Simulation summary

At the r²SCAN+U level, LiMn2F5 [Cmcm, #63] shows a net spin moment of 0.00 μB/atom.
At the r²SCAN level, VNi6Be [P4/mmm, #123] shows a net spin moment of 0.08 μB/atom.